{"compound": "α-cristobalite SiO2(101) with 4.9 single silanols per nm²", "system": "butanethiol adsorbed, 1.63 nm² cell, gas at 10 Pa", "method": "transition-state theory on ωB97M-V//r²SCAN+rVV10", "remark": "not checked against measurements", "log10 of the equilibrium fractional coverage by the intact molecule at 250 °C, ignoring reactions": -7.7}
{"compound": "O2(ads) on TiN(111) with NH termination, one NH on every next nitrogen lattice site", "system": "intact molecule, surface coverage 1.08 nm^-2", "method": "rev-vdW-DF2", "remark": "not checked against measurements; an idealized termination; a bond of the surface opens", "Ead (negative values indicate attraction to the surface) [eV]": -1.66}